{"compound": "orthorhombic BiAuO₃", "space_group": "#62", "method": "r2SCAN+rVV10", "E_exfol [meV Å⁻²]": 46.7, "E_exfoliation [meV atom⁻¹]": 181, "IE (monolayer) [eV]": 5.84, "χ (monolayer) [eV]": 4.52}
{"compound": "M-LiTa₃O₈", "system": "N_{O} center, site 8f at 0.12 0.2 0.6", "method": "r2SCAN with HSE06 band edges", "ZPL energy for electron capture by the 0 charge state [eV]": 3.07, "Franck–Condon shift for electron capture at charge 0 [eV]": 1.26, "average phonon energy ⟨ħω⟩ for electron trapping at a defect of charge 0 [meV]": 61, "lower bound on the HR factor for electron capture at charge 0": 20.6, "classical barrier for nonradiative electron capture in the 0 charge state [eV]": 0.65, "luminescence peak if a centre of charge 0 captures an electron radiatively [eV]": 1.81}